* CaIr₂In₉ [P6/mmm], same cell size and shape as BaIr₂In₉: vdW-DF-cx average DOS within approximately ±0.4 eV of the Fermi level 0.337 states/eV per atom
* GaBNSb [P3m1], pressurized to 1.5 GPa: r2SCAN average DOS within approximately ±0.4 eV of the Fermi level 0.136 states/eV per atom
* Ag₁₂In₃Au [Fmm2]: AM05 (remark: doubtful: the average over energy may be far from the value at the Fermi level itself, and can even change the other way) average DOS within approximately ±0.4 eV of the Fermi level 0.286 states/eV per atom
* Mg4Bi3SbO14 [C2/m]: r2SCAN average DOS within approximately ±0.4 eV of the Fermi level 0.193 states/eV per atom
* NbWTi2Te8 [Pmm2]: rev-vdW-DF2 average DOS within approximately ±0.4 eV of the Fermi level 0.627 states/eV per atom
* Ni₆Cu₅Al [Immm], uniaxially strained by +2% along [010], zero transverse strain: PBEsol average DOS within approximately ±0.4 eV of the Fermi level 1.130 states/eV per atom, energy relative to the unstrained structure 2.882 meV per atom, uniaxial stress σ (positive in tension) 4.346 GPa
* Nb₃Co₈Ag [P3m1], pressurized to 12 GPa: r2SCAN average DOS within approximately ±0.4 eV of the Fermi level 1.100 states/eV per atom, spin polarisation of the electronic states near the Fermi level -22.33 %, largest single-site spin moment (m_max) 1.406 μB
* ZrTaMo₂S₈ [Pmm2], (010)-plane biaxial strain: +2%: HSE06 average DOS within approximately ±0.4 eV of the Fermi level 0.273 states/eV per atom
* Zr₂Ti₂W₃N₇ [R3m], same cell size and shape as Zr₂Ti₂Cr₃N₇: PBEsol average DOS within approximately ±0.4 eV of the Fermi level 0.428 states/eV per atom
* AgSbH6 [P4/mmm], P4/mmm order with 33% unlike pairs: r2SCAN average DOS within approximately ±0.4 eV of the Fermi level 0.140 states/eV per atom, ΔE vs. Fm-3m order 80.56 meV per atom
* CrCu₃ [I4/mmm]: LDA average DOS within approximately ±0.4 eV of the Fermi level 0.451 states/eV per atom, modulus of rigidity (Hill average) 74.46 GPa, Hill Young's modulus EH 195.2 GPa, frequency of the highest optical mode at Γ in the computed cell 284.2 cm^-1, largest single-site spin moment (m_max) 2.848 μB, magnetocrystalline anisotropy energy (MAE, easy axis positive) -0.011 meV per atom
* AlGaB₄ [C2/m]: r2SCAN average DOS within approximately ±0.4 eV of the Fermi level 0.130 states/eV per atom, ΔE vs. Immm order 3.297 meV per atom
* Nb₃Si₅C₈ [P3m1], pressurized to 2 GPa: r2SCAN average DOS within approximately ±0.4 eV of the Fermi level 0.326 states/eV per atom
* Ti2Ag [Cmcm]: r2SCAN average DOS within approximately ±0.4 eV of the Fermi level 1.104 states/eV per atom, spin polarisation of the electronic states near the Fermi level 6.33 %, largest single-site spin moment (m_max) 0.754 μB
* Hf3ZrSe3Te5 [P3m1], at 3 GPa: r2SCAN+D3(BJ) average DOS within approximately ±0.4 eV of the Fermi level 0.212 states/eV per atom
* Y₃Al [Pm-3m]: optB86b-vdW+U+SOC average DOS within approximately ±0.4 eV of the Fermi level 1.084 states/eV per atom
* La₈Pd₂Se₂S₃O [C2/m], pressurized to 3 GPa: r2SCAN average DOS within approximately ±0.4 eV of the Fermi level 0.574 states/eV per atom
* CoPdCu₄Zn₆ [I4/mmm]: PBEsol average DOS within approximately ±0.4 eV of the Fermi level 0.370 states/eV per atom
* Nb₄Mn₄Ni₄Tl₃Ga [P-43m]: WC (remark: not the ground state) average DOS within approximately ±0.4 eV of the Fermi level 1.165 states/eV per atom, spin polarisation of the electronic states near the Fermi level -28.91 %, largest single-site spin moment (m_max) 2.175 μB
* TaPb₂ [Fddd], +1% strain applied along the [010] axis: vdW-DF2 average DOS within approximately ±0.4 eV of the Fermi level 0.563 states/eV per atom
* Fe₂TeS₆ [P4₂/mnm], pressurized to 20 GPa: rSCAN average DOS within approximately ±0.4 eV of the Fermi level 0.412 states/eV per atom, spin polarisation of the electronic states near the Fermi level -28.09 %, largest single-site spin moment (m_max) 1.248 μB
* triclinic CuWO₄, (001)-plane biaxial strain: -1.2%: r2SCAN average DOS within approximately ±0.4 eV of the Fermi level 0.353 states/eV per atom, energy relative to the unstrained structure 2.641 meV per atom, average in-plane stress (tensile positive) -2.889 GPa
* InGeBi [Pnma]: PBEsol (remark: doubtful) average DOS within approximately ±0.4 eV of the Fermi level 0.456 states/eV per atom
* AlIn₂Sb₃ [Imm2], +2% strain applied along the [100] axis: optPBE-vdW average DOS within approximately ±0.4 eV of the Fermi level 0.373 states/eV per atom
* Ni2In [Pnma], +0.5% uniaxial strain along [001]: GAM average DOS within approximately ±0.4 eV of the Fermi level 0.780 states/eV per atom
* Ge₈SiC₇ [P3m1], pressurized to 2 GPa: LDA+SOC average DOS within approximately ±0.4 eV of the Fermi level 0.243 states/eV per atom
* Pt₂NiAgCo₈ [P2/m], -1% strain applied along the [010] axis: r2SCAN average DOS within approximately ±0.4 eV of the Fermi level 0.715 states/eV per atom, spin polarisation of the electronic states near the Fermi level -63.33 %, largest single-site spin moment (m_max) 2.118 μB, energy relative to the unstrained structure 0.269 meV per atom, uniaxial stress σ (positive in tension) -0.663 GPa
* MoNbS4 [Pmma]: GFN1-xTB (tight binding) average DOS within approximately ±0.4 eV of the Fermi level 0.643 states/eV per atom, frequency of the highest optical mode at Γ in the computed cell 370.2 cm^-1
* Sc₄SbS₂ [Cmcm], (001)-plane biaxial strain: -4.5%: r2SCAN average DOS within approximately ±0.4 eV of the Fermi level 0.523 states/eV per atom, energy relative to the unstrained structure 39.65 meV per atom, average in-plane stress (tensile positive) -7.076 GPa
* Fe₃Si₄ [C2/m], ferromagnetically ordered: PBEsol average DOS within approximately ±0.4 eV of the Fermi level 0.874 states/eV per atom, spin polarisation of the electronic states near the Fermi level -3.48 %, largest single-site spin moment (m_max) 0.364 μB
* Li₇Nb₁₂N₂₄ [P-1]: LDA average DOS within approximately ±0.4 eV of the Fermi level 0.169 states/eV per atom
* R-phase NiTi [P-3]: r2SCAN+rVV10 average DOS within approximately ±0.4 eV of the Fermi level 1.075 states/eV per atom